compound & space group & system & functional & calculated band gap [eV] \\
\hline
In$_{2}$BiSbSe$_{4}$ & P2/m & (001) plane strained biaxially by +0.8% & HSEsol & 0.00 \\
MoSi2-type Ti$_{2}$Pd & I4/mmm & (110) plane strained biaxially by -0.75% & HSE06 hybrid DFT & 0.00 \\
CaSnF$_{6}$ & Fm$\bar{3}$m & - & DFT (PBEsol) & 5.56 \\
ordered Cd$_{0.375}$Hg$_{0.25}$Zn$_{0.375}$S & P3m1 & (0001) biaxial strain, ε$_{∥}$ = -3%, ε$_{⊥}$ = 0 & r2SCAN0 & 2.57 \\
AlBNP & P3m1 & -2% [1$\bar{1}$00] uniaxial strain & DFT-LDA & 1.00 \\
ordered AgIn$_{0.5}$Al$_{0.5}$O$_{2}$ & P$\bar{3}$m1 & - & r2SCANh & 1.89 \\
ordered Cd$_{0.5}$Hg$_{0.5}$Se & Cm & (001) plane strained biaxially by +0.75% & B3PW91 & 0.86 \\
ordered CsNaS$_{0.5}$Te$_{0.5}$ & P4mm & - & DD-RSH-CAM & 3.63 \\